DFT results

r2SCAN+D4 gives ZrTe3 in C2/m a net magnetic moment of 0.00 μB/atom.

r2SCAN predicts that orthorhombic Al2Ag2Ti in Cmmm, No. 65 has a net magnetic moment of 0.00 μB/atom.

r2SCAN gives YRh3 in R-3m a net magnetic moment of 0.00 μB/atom.

r2SCAN predicts that YZn2AuO4 in P-3m1 has a net magnetic moment of 0.00 μB/atom.

HSE06 gives orthorhombic ReLiO4 in Cmcm, No. 63 a net magnetic moment of 0.00 μB/atom.

r2SCAN+U gives monoclinic Mo16Mg8O31F in Cm, No. 8 a net magnetic moment of 0.09 μB/atom.

r2SCAN+rVV10 gives tetragonal PdBi10O9Br10 in P-4, No. 81 a net magnetic moment of 0.00 μB/atom.

r2SCAN+rVV10 predicts that monoclinic Al6ZnAs4Se4 in Pm, No. 6 has a net magnetic moment of 0.00 μB/atom.

r2SCAN gives tetragonal ZrSc4N5 in I4/m, No. 87 a net magnetic moment of 0.00 μB/atom.

r2SCAN gives KSr2CuO3 in Pmma a net magnetic moment of 0.00 μB/atom.

r2SCAN+rVV10 gives ZnBe3Se4 in Cm a net magnetic moment of 0.00 μB/atom.

r2SCAN predicts that triclinic Mg3LuCaLiN4 in P1, No. 1 has a net magnetic moment of 0.00 μB/atom.

r2SCAN predicts that monoclinic Pd5Se4 in C2/m, No. 12 has a net magnetic moment of 0.00 μB/atom.

r2SCAN+rVV10 predicts that monoclinic Cd4Rb3CsCl12 in Pm, No. 6 has a net magnetic moment of 0.00 μB/atom.

r2SCAN+rVV10 predicts that rhombohedral Mo3Ta2O14 in R-3m, No. 166 has a net magnetic moment of 0.00 μB/atom.

HSEsol gives triclinic AlGa8Be6Si6B3N24 in P1, No. 1 a net magnetic moment of 0.00 μB/atom.